Calculated properties

Calculations on Cu on Si's site in α-quartz SiO2 (P3221) (net spin 2 μB at charge -1 and 1 μB at charge -2) with HISS (remark: such values missed their lab check) yield an emission width at 0 K (electron capture at charge -1) of 0.62 eV and an emission width at 0 K (hole capture at charge -2) of 0.60 eV. Calculations on Sb substituting for In in cubic indium sesquioxide (Wyckoff 8a site with 6 O neighbours, mean distance 2.18 Å, chemical potentials set to the elemental phases) with rev-vdW-DF2 with HSE06 band edges (remark: not checked against measurements) yield a formation energy with Fermi level in mid gap of -1.38 eV and a most stable charge with Fermi level in mid gap of 2 e. Calculations on CHCCH/CoSi2(110) with mixed Co/Si termination with rev-vdW-DF2 (remark: this method missed its lab check) yield a formation energy (against CH4(g) and H2(g)) of 4.03 eV. With RPBE, we obtain for Pd_3 cluster adsorbed on Mo(110) (putative global minimum, unreacted with the surface) (remark: the same calculation in r2SCAN+rVV10 missed its lab check) a binding energy per atom against isolated adatoms (positive if bound) of 0.04 eV, an energy to detach one atom as an isolated adatom of 0.08 eV and a binding energy per atom against free atoms (positive if bound) of 3.80 eV. Calculations on a C atom (in C3H8AlO2; bonded to 3 H and C; one of 2 alike) of the adsorbed product of the step O-AlMe(OiPr)* + H2O → O-Al(OH)(OiPr)* + CH4 (earlier: AlMe2(OiPr) monomer binds at O-H and loses Me as CH4) on OH-terminated amorphous InGaZnO4 (6.9 OH nm⁻²) (surface concentration Γ = 0.86 nm⁻²) with r2SCAN on r2SCAN+rVV10 geometries (remark: one small patch, and a learned potential made the glass; the surface is metastable, as it has a lower form; the product may have lower forms) yield a Bader charge of C (ground state) of 0.04 e, a Bader charge of C (with the core hole, counting its charge) of -1.10 e, an adsorbate's gain of Bader electrons with the core hole (which overstates the charge transfer) of 0.10 and a range of the initial-state C 1s shifts over the like atoms (highest less lowest) of 0.16 eV. With HSE06 on r2SCAN+rVV10 geometries, we obtain for a slab model of the orthorhombic Pca21 ZrO2 (010) surface (free-standing, 6 cation layers) (polar along c, each face carrying 2 × 2 F in place of 2 O per 27 Å²) (remark: not checked against measurements; it may have no barrier to the lower form; only metastable) a surface energy (mean of both faces, relative to the crystal and free HF and H2O at 0 K) of -1.0 J/m², an energy relative to the bulk monoclinic (P21/c) phase and free HF and H2O at 0 K of -216.2 meV per cation, an energy change from the bare film (per O replaced by 2 F, taking up HF and giving off H2O, negative if favorable) of -2.297 eV, a magnitude of the difference between its faces' vacuum levels of 1.96 eV and a change in ionisation energy from the bare film (from the bulk band edge, mean of both faces) of 1.28 eV. Calculations on O at an interstitial site in β-trisilicon tetranitride (net charge 0 e) with r²SCAN yield a Bader charge of N (one atom 3.1 Å from the defect's centre) of -2.31 e, a Bader charge of Si (mean over 2 atoms 3.2 Å from the defect's centre) of 3.08 e and a Bader charge of N (mean over 2 atoms 3.3 Å from the defect's centre) of -2.31 e. With LDA on r2SCAN+rVV10 geometries, we obtain for a freestanding (110)-oriented monoclinic HfO2 (P21/c) thin film with a thickness of 8 cation layers (4 H2O adsorbed on each surface per 38 Å² cell) (remark: not checked against measurements; some molecules are loosely bound and turn easily; sensitive to the arrangement of H) a magnitude of the difference between its faces' vacuum levels of 0.01 eV. With transition-state theory on optB88-vdW//r2SCAN+rVV10, we obtain for the reaction [C6H17N2Si]* + HfCp2Cl2 → Cl* + [C6H17N2Si]Hf(C5H5)2Cl* (HfCp2Cl2 = dichlorobis(cyclopentadienyl)hafnium) at a full inhibitor layer of bis(dimethylamino)dimethylsilane (bound by SiMe2(NMe2)2 → SiC6H17N2* + ½ H2; 1.9 per nm²) on clean (0001) surface of ruthenium (surface cell area 1.57 nm², p = 10 Pa) (remark: not checked against measurements; from a constrained structure, not a true saddle; the product can fall back, so it assumes a further step that takes 1 s; the true top may be higher; with estimated vibrations) a log10 of the net rate per site in s⁻¹, ignoring competing reactions (150 °C) of -15.8, a log10 of the net rate per site in s⁻¹, ignoring competing reactions (250 °C) of -15.6 and a log10 of the net rate per site in s⁻¹, ignoring competing reactions (350 °C) of -15.4. Calculations on the gas-phase dissociative ionization e⁻ + AsH2Et → AsH2⁺ + C2H5 + 2 e⁻ with ωB97M-V//ωB97X-D3(BJ) (remark: not checked against measurements) yield a thermochemical threshold energy at 0 K of 11.85 eV. Calculations on the reaction AlBrCl* → AlBr* + Cl* on Al-terminated γ-TiAl(110) with rev-vdW-DF2 (remark: this method missed its lab check) yield an activation barrier from the adsorbed reactant of 0.34 eV. With r2SCAN+rVV10, we obtain for the clean rutile TiO2(110) surface (surface area of 1.15 nm² per cell) (remark: sensitive to the slab's thickness) a highest occupied level of the slab's upper half (relative to vacuum) of -7.93 eV and a lowest unoccupied level of the slab's upper half (relative to vacuum) of -5.29 eV. Calculations on an O vacancy in bromellite (beryllium monoxide) (charge -2, atom: Be with 3 O at 1.60 to 1.71 Å and 3 Be at 2.11 to 2.23 Å, 2.1 Å from the defect) with r²SCAN (remark: leaves out electrons in basins with no nucleus) yield a Bader charge of Be (ground state) of 1.66 e and a change in the Bader charge of Be (from the perfect crystal) of -0.06 e. Calculations on Ti at an interstitial site in diamond cubic elemental silicon (most stable configuration of each charge state) with DD-r2SCAN yield a relaxation volume (charge +1, Fermi level at the valence band top) of 9.0 Å³, a relaxation volume (charge +1, Fermi level at the conduction band bottom) of 6.3 Å³, a slope of the formation energy with tensile biaxial strain in the (001) plane (charge +1, Fermi level at the valence band top) of -70 meV/% and a slope of the formation energy with tensile strain under uniaxial stress along [110] (charge +1, Fermi level at the valence band top) of -33 meV/%. With PBEsol on r2SCAN geometries, we obtain for an extra Ir atom in amorphous Ni60Nb40 (relaxed from the largest voids, mean over sites) (remark: not checked against measurements; a learned potential made the glass) a solution energy (against bulk Ir) of -0.43 eV and a solution energy at the easiest hop's saddle (against bulk Ir) of 1.12 eV. Calculations on Nd-substituted rutile TiO2 (12-f.u. supercell, 2 Nd_Ti, 1 oxygen vacancy) (most stable configuration found, fully relaxed cell, P1 symmetry, parent rutile axes a ≤ b, monodomain response at 0 K and fixed strain) with r2SCAN+rVV10 with PBEsol's Born charges and ε∞ (remark: this method missed its lab check; the rutile cell is partly reconstructed; the rutile cell can't hold a distortion that may lower it; the cell is polar, so this may be a frozen ferroelectric's response; undoped rutile TiO2 comes out much too soft) yield a lowest principal static permittivity of 32.5, a middle principal static permittivity of 49.1 and a highest principal static permittivity of 55.2. With PBEsol (partly with r2SCAN force constants) + T-matrix and Boltzmann transport, we obtain for a vacancy on O's site in α-Al2O3 (R-3c) (charge +2, no free-carrier scattering, 1e20 defects/cm³) (remark: the same calculation in r2SCAN missed its lab check on dopants that give free carriers; the defect's scattering is probably a little low; a lower structure may have been missed; this charge state may not be the stable one) a mean phonon-defect scattering rate (2 THz) of 1.3 ns⁻¹, a mean phonon-defect scattering rate (3 THz) of 6.6 ns⁻¹, a mean phonon-defect scattering rate (4 THz) of 21 ns⁻¹, a mean phonon-defect scattering rate (6 THz) of 100 ns⁻¹, a mean phonon-defect scattering rate (8 THz) of 130 ns⁻¹ and a mean phonon-defect scattering rate (12 THz) of 160 ns⁻¹. With r²SCAN, we obtain for interstitial C at the coincidence interface of tetragonal MoSi2(110) with Ti-terminated TiN(111) (one solute atom per 0.71 nm², matched at 4:9 surface cells, rotated by 0.1°, TiN strained by 0.9% and 0.6%) (remark: this method missed its lab check; an idealized interface, with no sites tried inside the TiN; the conductor would break within itself first) a Rice-Wang change in the work of separation per solute atom (negative if embrittling) (solute on the MoSi2 fracture surface) of -0.54 eV and a change in the work of separation per area (solute on the MoSi2 fracture surface) of -0.12 J/m². With PBE0-D3(BJ), we obtain for the gas-phase reaction ScEt3 + H2O → ScEt2(OH) + C2H6 (remark: not checked against measurements) a reaction enthalpy at 298 K of -191.6 kJ/mol and a reaction entropy at 298 K and 1 bar of -1 J/(mol K). With HSE06 on r2SCAN+rVV10 geometries, we obtain for yttrium-doped wurtzite Ga0.75Sc0.25N (16.7% of cation sites) (0 GPa, one Ga28Sc12Y8N48 quasirandom supercell, lowest of the unconstrained ferroelectric switching paths found, 48 formula units) (remark: not checked against measurements) a switching barrier of 56.3 meV per formula unit. Calculations on V_O in amorphous In-Ga-Zn-O (In:Ga:Zn = 1:3:6 at. ratio) (simulation cell of 154 atoms, sample ID 7) with r2SCAN + transition-state theory (remark: a learned potential made the glass; not checked against measurements) yield a log10 of the defect's diffusivity in cm²/s (charge +2, at 100 °C) of -27.5, a log10 of the defect's diffusivity in cm²/s (charge +2, at 200 °C) of -22.2, a log10 of the defect's diffusivity in cm²/s (charge +2, at 300 °C) of -18.7 and a log10 of the defect's diffusivity in cm²/s (charge +2, at 400 °C) of -16.2.